Simulation summary

According to r2SCAN meta-GGA, Al at infinite dilution in silver subfluoride (Ag2F) [P-3m1, #164] (remark: it replaces Ag; with a chemical potential of -0.2 eV for the replaced atom) has a heat of solution from its element of -3.03 eV.
According to r2SCAN meta-GGA, Se at infinite dilution in Mn6Ge2B [P-62m, #189] (remark: it replaces Ge; with a chemical potential of -0.48 eV for the replaced atom) has a heat of solution from its element of -0.49 eV.